At the HSE06 on r2SCAN geometries level, an O atom (bonded to 2 In and 1 Ga; 3.62 Å from the defect) at an O vacancy holding one H (charge +1; as H on metal; the missing O was bonded to 2 In and 1 Zn; nearest metals In at 2.0 Å, In at 2.2 Å, Zn at 2.6 Å, Ga at 3.4 Å and Ga at 3.6 Å) in InGaZnO4 in the amorphous phase (remark: such values missed their lab check; a learned potential made the glass; includes a lasting rearrangement of the glass) shows a ¹⁷O QCC (C_Q) of 6.30 MHz.